PET-OMAD-S (machine-learned potential) gives Be2SSe (I-42d) an arithmetic mean of the Voigt and Reuss shear moduli of 56.92 GPa, a Young's modulus (Voigt–Reuss–Hill average) of 139.3 GPa, a single-crystal elastic constant C11 of 137.9 GPa, a single-crystal elastic constant C12 of 56.31 GPa, a single-crystal elastic constant C13 of 57.26 GPa and a single-crystal elastic constant C33 of 137.3 GPa. PET-OMat-S (machine-learned potential) predicts that tetragonal Hf5Ag3 (P4/mmm, No. 123) has an arithmetic mean of the Voigt and Reuss shear moduli of 45.70 GPa, a Young's modulus (Voigt–Reuss–Hill average) of 120.2 GPa, a single-crystal elastic constant C11 of 162.8 GPa, a single-crystal elastic constant C12 of 65.91 GPa, a single-crystal elastic constant C13 of 90.50 GPa and a single-crystal elastic constant C33 of 158.2 GPa. r²SCAN+D3(BJ) predicts that FeO4 (I-42m) (on the lattice of RuO4) has an arithmetic mean of the Voigt and Reuss shear moduli of 3.62 GPa, a Young's modulus (Voigt–Reuss–Hill average) of 8.58 GPa, a single-crystal elastic constant C11 of 12.99 GPa, a single-crystal elastic constant C12 of -1.39 GPa and a single-crystal elastic constant C13 of 1.96 GPa. EAM (force field) predicts that hexagonal CoNiAg2 (P-6m2, No. 187) has an arithmetic mean of the Voigt and Reuss shear moduli of 40.62 GPa, a Young's modulus (Voigt–Reuss–Hill average) of 110.7 GPa, a single-crystal elastic constant C11 of 200.9 GPa, a single-crystal elastic constant C12 of 120.0 GPa, a single-crystal elastic constant C13 of 92.16 GPa and a single-crystal elastic constant C33 of 201.4 GPa. Stillinger-Weber (force field) gives CdHg2Zn2S5 (R3m) an arithmetic mean of the Voigt and Reuss shear moduli of 31.43 GPa, a Young's modulus (Voigt–Reuss–Hill average) of 83.46 GPa, a single-crystal elastic constant C11 of 128.1 GPa, a single-crystal elastic constant C12 of 59.32 GPa, a single-crystal elastic constant C13 of 55.89 GPa and a single-crystal elastic constant C33 of 129.0 GPa. MEAM (force field) predicts that hexagonal CrNi3 (P6_3/mmc, No. 194) (remark: not the ground state) has an arithmetic mean of the Voigt and Reuss shear moduli of 73.79 GPa, a Young's modulus (Voigt–Reuss–Hill average) of 195.6 GPa, a single-crystal elastic constant C11 of 299.5 GPa, a single-crystal elastic constant C12 of 150.7 GPa, a single-crystal elastic constant C13 of 109.5 GPa and a single-crystal elastic constant C33 of 342.3 GPa. SevenNet-l3i5 (machine-learned potential) predicts that rhombohedral CuPdSn6 (R-3, No. 148) has an arithmetic mean of the Voigt and Reuss shear moduli of 5.83 GPa, a Young's modulus (Voigt–Reuss–Hill average) of 16.85 GPa, a single-crystal elastic constant C11 of 66.76 GPa, a single-crystal elastic constant C12 of 55.41 GPa, a single-crystal elastic constant C13 of 46.54 GPa and a single-crystal elastic constant C33 of 51.38 GPa. MACE-MPA-0 (machine-learned potential) predicts that cubic WRe4Al (F-43m, No. 216) has an arithmetic mean of the Voigt and Reuss shear moduli of 84.42 GPa, a Young's modulus (Voigt–Reuss–Hill average) of 233.6 GPa, a single-crystal elastic constant C11 of 406.3 GPa, a single-crystal elastic constant C12 of 297.9 GPa, a single-crystal elastic constant C44 of 113.7 GPa and a VRH Poisson's ratio of 0.384. MACE-MPA-0 (machine-learned potential) predicts that rhombohedral Zr2Au2C (R-3m, No. 166) (at the lattice parameters of Ti2Au2C) has an arithmetic mean of the Voigt and Reuss shear moduli of 57.33 GPa, a Young's modulus (Voigt–Reuss–Hill average) of 161.4 GPa, a single-crystal elastic constant C11 of 327.3 GPa, a single-crystal elastic constant C12 of 230.0 GPa, a single-crystal elastic constant C13 of 282.1 GPa and a single-crystal elastic constant C33 of 514.6 GPa. PET-OMat-S (machine-learned potential) predicts that hexagonal Ta3Hf3GeSi2 (P-62m, No. 189) has an arithmetic mean of the Voigt and Reuss shear moduli of 78.18 GPa, a Young's modulus (Voigt–Reuss–Hill average) of 202.9 GPa, a single-crystal elastic constant C11 of 273.4 GPa, a single-crystal elastic constant C12 of 111.5 GPa, a single-crystal elastic constant C13 of 123.9 GPa and a single-crystal elastic constant C33 of 241.7 GPa. PET-MAD-S 1.6 (machine-learned potential) gives tetragonal CuAl2SbSe2 (I-4m2, No. 119) an arithmetic mean of the Voigt and Reuss shear moduli of 28.89 GPa, a Young's modulus (Voigt–Reuss–Hill average) of 74.64 GPa, a single-crystal elastic constant C11 of 106.2 GPa, a single-crystal elastic constant C12 of 26.94 GPa, a single-crystal elastic constant C13 of 47.32 GPa and a single-crystal elastic constant C33 of 81.90 GPa. MACE-MPA-0 (machine-learned potential) gives tetragonal Fe3Ir4 (I4/mmm, No. 139) an arithmetic mean of the Voigt and Reuss shear moduli of 114.9 GPa, a Young's modulus (Voigt–Reuss–Hill average) of 293.5 GPa, a single-crystal elastic constant C11 of 463.2 GPa, a single-crystal elastic constant C12 of 76.82 GPa, a single-crystal elastic constant C13 of 183.5 GPa and a single-crystal elastic constant C33 of 226.2 GPa.